First-principles data

Cd₃MnS₃Se (#38)
functional: HSE06
calculated band gap: 1.93 eV